[optB88-vdW] HfTaGe (P4/nmm), (001) surface, 22.2 Å film (remark: doubtful: it includes the strain energy of another functional's geometry): surface formation energy = 2.30 J/m2
[HSE06] Sr10TeSSe8 (#65): calculated electronic band gap = 3.02 eV
[HSE06] Pb2HgSnTeSe3 (#6) (remark: doubtful: it includes the strain energy of another functional's geometry): mixing enthalpy with respect to P2/m Pb2HgSnTe4 and P2/m Pb2HgSnSe4 = -10.31 meV per atom
[r2SCAN+rVV10] HfNi2Te3 (C2/m), (110) surface, 11.2 Å film (remark: doubtful: it includes the strain energy of another functional's geometry): surface formation energy = 0.67 J/m2
[PBEsol] spinel Lu2MnSe4: unit-cell edge length a = 11.26 angstrom [experimental value: a = 11.4 Å (spinel)]
[PET-OMAD-S (machine-learned potential)] SrScP (P4/nmm) (remark: without LO-TO splitting): highest optical phonon frequency at Γ = 327 cm⁻¹
[HSE06] Ca4IrZn (#15), (001) facet, 11.0 Å film (remark: doubtful: it includes the strain energy of another functional's geometry): surface formation energy = 0.76 J/m2
[HISS] ScZn3AlO6 (#160), neutral O vacancy (site 6 of 6), 33-atom cell: calculated largest eigenvalue gap in the neighborhood of the Fermi level = 2.602 eV, calculated HOMO-LUMO energy gap ΔE_HL = 2.602 eV
[HISS] Au2BrI (#101): electron effective mass = 0.45 mₑ
[LAK] Cu3In (P63/mmc), Hg substituting for In, 1 in 6: density of electronic states g(E) within roughly 0.4 eV on either side of the Fermi level = 0.304 states/eV per atom
[r²SCAN] YbHg (#221), neutral native Hg interstitial, 32-atom cell: greatest distance moved by any host atom = 1.143 angstrom
[r²SCAN] BaSrBiSbO6 (#146), Ge substituting for Bi, 1 in 4: unit-cell edge length a = 5.964 angstrom, c lattice constant = 14.53 angstrom, mean distance between the dopant and its 6 nearest neighbours = 2.184 angstrom, change in cell volume per atom = -2.400 %
[HSE12s] Zr3V2C5 (#166) (remark: doubtful: the cell's symmetry or starting geometry may have kept it from a lower structure): density of electronic states g(E) within roughly 0.4 eV on either side of the Fermi level = 0.243 states/eV per atom
[HSE12s] CaGdLi2Pb2 (#12): density of electronic states g(E) within roughly 0.4 eV on either side of the Fermi level = 0.337 states/eV per atom, near-E_F spin polarization = -6.61 %, maximum atom-resolved spin moment = 7.174 Bohr magnetons
[PBEsol] ilmenite-type NaMnCl3, (10-11) facet, 5.4 Å film (remark: doubtful: the result may have an error that comes from the set-up or the analysis): maximum atom-resolved spin moment = 4.303 Bohr magnetons
[PBEsol] BaCa3Pd, (10-10) film, about 14 Å thick (on the ordered crystal's own axes): vacuum work function = 2.55 eV
[LDA] Y3PdAl3Si2 (P-62m), (10-10) surface, 5.9 Å film (remark: doubtful: it includes the strain energy of another functional's geometry): surface formation energy = 1.60 J/m2
[HSE06] Ba2Ga3Sn5 (#115), neutral Sn vacancy (site 3 of 4), 30-atom cell: density of electronic states g(E) within roughly 0.4 eV on either side of the Fermi level = 0.369 states/eV per atom
[BEEF-vdW] Y6AsSe5 (#12), Cl substituting for Se (site 2 of 3), 1 in 15: density of electronic states g(E) within roughly 0.4 eV on either side of the Fermi level = 0.486 states/eV per atom
[HSE06] Zr2Ta2Rh (#139), (110) facet, 7.0 Å film: calculated electronic band gap = 0.00 eV
[LDA] CoPt2Cu (#166), (11-20) facet, 13.4 Å film: net magnetic moment μ = 0.58 Bohr magnetons per atom
[HSE06] GaAl4P2Sb3 (Cm), (010) surface, 8.3 Å film: ⟨d_NN⟩ = 2.460 angstrom, film thickness (nucleus to nucleus) = 7.104 angstrom, minimum atomic pair distance r_min = 2.319 angstrom
[r2SCAN+rVV10] RbPdF6 (#166), (11-20) facet, 3.9 Å film: vacuum work function = 9.01 eV
[GW (G0W0 from r2SCAN)] Ge4SSe3 (#11): calculated direct gap E_g,dir = 1.452 eV